Calculated properties

| Crystal | Case | Functional | Remark | O K-edge σ_abs at peak 1 of 3 [Mb] | O K-edge XAS peak cross-section (peak 2 of 3) [Mb] | Peak absorption cross section σ_peak at the oxygen K edge (3rd peak out of 3) [Mb] |
|---|---|---|---|---|---|---|
| amorphous Ga-Zn-O with Ga:Zn = 1:2 | O atom (neighbours Ga at 1.81 Å (which has 4 O), Zn at 1.94 Å (4 O), Zn at 2.02 Å (4 O), Zn at 2.21 Å (4 O)), quenched, defect-free, sample ID 4, 1 eV broadening applied, energy calibrant: measured ZnO peak | r2SCAN with half a core hole | not checked against measurements; a learned potential made the glass | 1.06 | 1.26 | 0.83 |